Pb₃InAu₂ in #115 by r2SCAN with the coupling to phonons => r2SCAN Sommerfeld coefficient 11.24 mJ/(mol K²)
K₂S₂ (potassium disulfide) in #189 by r2SCAN+rVV10 => crystal density 1.98 g/cm³, decomposition energy (negative if stable) -30 meV/atom, cohesive energy 3.12 eV atom⁻¹; vs experiment: density = 1.973 g/cm³